Simulation summary

Task: estimate the r2SCAN+rVV10 result for a B2 TbZn(110)/cubic LaS(100) junction.
Answer: ideal work of separation 1.20 J/m2, minimum atom–atom distance between film and substrate 2.73 Å and V_CPD 1.64 eV

Task: estimate the r2SCAN+rVV10 result for a cubic GaAs(110)/cubic Si(110) junction, fit 3.
Answer: work of separation W_sep 1.85 J/m2, d_min across the interface 2.39 Å and interface dipole barrier -0.34 eV

Task: estimate the r2SCAN+rVV10 result for a rhombohedral YOF(0001)/TiO2(101) (I41/amd) junction.
Answer: ideal work of separation 0.63 J/m2, minimum atom–atom distance between film and substrate 2.02 Å and potential step due to the interface dipole -0.94 eV

Task: estimate the r2SCAN+rVV10 result for a hexagonal WS2(0001)/trigonal SrMg2Sb2(0001) junction.
Answer: ideal work of separation 0.38 J/m2, minimum atom–atom distance between film and substrate 2.81 Å and potential step due to the interface dipole 0.12 eV

Task: estimate the r2SCAN+rVV10 result for a chalcopyrite CuAlTe2(110)/monoclinic TiS3(001) junction.
Answer: ideal work of separation 0.20 J/m2, minimum atom–atom distance between film and substrate 2.28 Å and potential step due to the interface dipole 0.07 eV

Q: What does r2SCAN+rVV10 give for a hexagonal MoTe2(0001)/tetragonal NbO2(100) junction?
A: The ideal work of separation is 0.35 J/m2, the minimum atom–atom distance between film and substrate is 3.26 Å and the potential step due to the interface dipole is 0.34 eV.

Task: estimate the r2SCAN+rVV10 result for a ζ-Fe2N-type W2C(101)/rhombohedral NaTmS2(0001) junction (remark: this method failed a lab check: work of separation).
Answer: ideal work of separation 1.17 J/m2

Task: estimate the r2SCAN+rVV10 result for Pm-3m VIr3(110) on Fd-3m La2Hf2O7(110) (remark: this method failed a lab check: work of separation).
Answer: ideal work of separation 1.59 J/m2